Simulation summary

Cs3Ge2I7 in I4/mmm by r2SCAN+rVV10 => I 5p-band center vs. VBM (occupied states) -2.25 eV
monoclinic Ca3Co2O14Si4 in C2/c, #15 by r2SCAN+U => volume 11.7 A^3/atom
monoclinic Cl4Y in C2/m, #12 by r2SCAN+rVV10 => hole density-of-states effective mass 19 m0, VB effective density of states at 300 K 2.1e+21 cm^-3, splitting of the top two valence bands 0.04 eV
SrAgF4 in I41/a by r²SCAN => elastic constant C16 7.4 GPa
monoclinic BSe2 (boron diselenide) in P21/c, #14 by r2SCAN+rVV10 => elastic constant C44 4.9 GPa, elastic constant C55 5.8 GPa, elastic constant C66 11.6 GPa, elastic constant C15 1.6 GPa, elastic constant C25 0.7 GPa, elastic constant C35 -0.2 GPa
tetragonal CuMnPt2 in P4/mmm, #123 by r2SCAN+SOC => MAE/V 1.20 MJ/m³, magnetic anisotropy energy (MAE) 0.42 meV per magnetic atom
Mg2PdSi2 in C2/m by r²SCAN => elastic constant C46 12.2 GPa
Na3Cr(PO4)2 in C2/m by r2SCAN+U => principal EFG component Vzz at the Cr site -1.76 ×10²¹ V/m², asymmetry parameter of the electric field gradient at Cr 0.33, magnitude of e²qQ/h at the Cr site 6.39 MHz, frequency of the uppermost Cr NQR line 3.25 MHz, principal EFG component Vzz at the P site -2.16 ×10²¹ V/m², asymmetry parameter of the electric field gradient at P 0.20